DFT results

| crystal | functional | remark | downhill hop rate across the step edge, per path, 25 °C [s⁻¹] | downhill hop rate across the step edge, per path, 100 °C [s⁻¹] | downhill hop rate across the step edge, per path, 250 °C [s⁻¹] | downhill hop rate across the step edge, per path, 400 °C [s⁻¹] |
|---|---|---|---|---|---|---|
| a single Ta adatom at an A step (with a square microfacet) of Ru(0001) | transition-state theory on RPBE with PBEsol's prefactor | the same calculation in r2SCAN+rVV10 missed its lab check on barriers | 6.3e-07 | 0.0033 | 59 | 13000 |
| lone rhodium adatom at a close-packed Rh(100) step | transition-state theory on r2SCAN+rVV10 with PBEsol's prefactor | this method missed its lab check on barriers; the program warned about an electronic state; the slab's magnetism may be an artefact | 3.2e-11 | 1.3e-06 | 0.24 | 200 |
| Cu/Cu(111), single adatom at an A-type step with alternating Cu and Zn edge atoms | transition-state theory on RPBE with r2SCAN+rVV10's prefactor | the same calculation in r2SCAN+rVV10 missed its lab check on barriers; the added element's arrangement is assumed | 70000 | 2.3e+06 | 1.2e+08 | 1.1e+09 |
| Mo/Ir(111) (single adatom, B step, triangular microfacet) | transition-state theory on r2SCAN+rVV10 | this method missed its lab check on barriers | 780 | 68000 | 1.1e+07 | 1.9e+08 |
| Ir monomer at a close-packed step on Mo(110) | transition-state theory on PBEsol with r2SCAN+rVV10's prefactor | the same calculation in r2SCAN+rVV10 missed its lab check on barriers | 1.5e-09 | 2.4e-05 | 1.5 | 700 |